Calculated properties

PBEsol gives monoclinic Ag2Cu4O7F in C2 (long dopant–dopant distance) a density of states within about 0.4 eV of the Fermi energy of 0.483 states/eV per atom and a pairwise interaction energy ΔE_int (positive = repulsive) of -0.166 eV. WC gives CdCo3O4 in Pm-3m (remark: not the ground state) a calculated band-gap energy of 0.0 eV. HSE06 gives a (10-10)-oriented surface of rhombohedral Pd2NiAu in R-3m (4.8-Å-thick slab) a net spin moment of 0.4 μB per atom. SOGGA gives Va_Hf^0 (site 4 of 4) in trigonal Hf4Ti2CN5 in P3m1 (48-atom host supercell, chemical potentials taken from the elemental phases) an energy of formation of 6.1 eV. PBEsol+DMFT predicts that a (101)-oriented surface of tetragonal TbTi2Ga4 in I4/mmm (4.2-Å-thick slab) has a maximum long-time d-shell magnetic moment in the paramagnetic phase of 0.691 μ_B, a max. d-shell μ_inst of 1.726 μ_B and a quasiparticle mass renormalization of 1.618. r2SCAN gives Va_As^0 in hexagonal LaPtAs in P6_3/mmc (cell size N_atoms = 36) a density of states within about 0.4 eV of the Fermi energy of 0.303 states/eV per atom. SevenNet-l3i5 (machine-learned potential) gives monoclinic Ni2Fe2CoPd2 in Pm a V/N of 12 Å^3/atom. HSE06 predicts that MAX-phase Ti2GaN has a density of states within about 0.4 eV of the Fermi energy of 0.308 states/eV per atom. HSE06 gives Na_Li^0 in tetragonal K2NaLiTe2 in P-4m2 (48-atom host supercell, chemical potentials taken from the elemental phases) (remark: doubtful: it includes the strain energy of another functional's geometry) an energy of formation of 0.1 eV. rVV10 gives a 2D form of rhombohedral VTe2H in R3m (1 ML) a formation energy from the elements of -0.1 eV per atom. HSE06 predicts that S_Se^0 (site 1 of 7) in trigonal Cd6Zn2SSe7 in P3m1 (cell size N_atoms = 48) has a calculated maximum gap around the Fermi energy of 1.584 eV and a calculated ε(lowest unoccupied) − ε(highest occupied) of 1.584 eV. optB88-vdW predicts that a 2D form of monoclinic Al3B5N5P3 in Cm (layer count 2) (remark: doubtful: the cell may not be fully relaxed) has a calculated band-gap energy of 0.8 eV. PET-MAD-S 1.6+D3(BJ) (machine-learned potential) gives a (110)-oriented surface of orthorhombic Cu2HgGeS2Se2 in Fmm2 (11.2-Å-thick slab) a specific surface energy of 0.8 J m⁻². HSE06 predicts that a (100)-oriented surface of tetragonal BaMg2Ge2 in I4/mmm (6.9-Å-thick slab) (remark: doubtful: it includes the strain energy of another functional's geometry) has a specific surface energy of 1.0 J m⁻². mBEEF gives Va_N^0 in hexagonal Zr4GaSnN2 in P-6m2 (32-atom host supercell, chemical potentials taken from the elemental phases) (remark: doubtful: it includes the strain energy of another functional's geometry) an energy of formation of 4.2 eV. LDA gives orthorhombic Ru4Al3Ge3 in Cmmm (remark: doubtful: it includes the strain energy of another functional's geometry) an E_mix (ref. Ru2Al3 and Ru2Ge3, both I4/mmm) of -46.11 meV/atom. PBEsol+DMFT predicts that Ge substituting for Ga in Mn2CoGa in F-43m (1 in 8) has a maximum long-time d-shell magnetic moment in the paramagnetic phase of 3.296 μ_B and a max. d-shell μ_inst of 3.516 μ_B. rev-vdW-DF2 gives a (11-20)-oriented surface of rhombohedral Sn2Ge3SeTe4 in R3m (4.3-Å-thick slab) an electron affinity (EA) of 4.1 eV. PBEsol predicts that orthorhombic AgGaSTe in I2_12_12_1 has a formation energy from the elements of -0.3 eV per atom. r2SCAN+rVV10 gives monoclinic Hf5Ta2C7 in C2/m a density of states within about 0.4 eV of the Fermi energy of 0.207 states/eV per atom. r2SCAN gives the (110) surface of Bi2Ti2O7 in C2/m (16.7 Å film) an electron affinity (EA) of 3.4 eV. PBEsol gives a (110)-oriented slab of Pd2AuBi (≈9 Å thick, Au → Cu substitution at the outermost Au sites) a vacuum work function of 4.6 eV. r2SCAN predicts that rhombohedral Zn8SSe7 in R3m has a lattice parameter a of 3.982 angstrom and a unit-cell parameter c of 78.04 angstrom. PBEsol predicts that P substituting for N in H4MnAs3NS6 in R3 (1 in 4) has a substitution energy of 2.7 eV.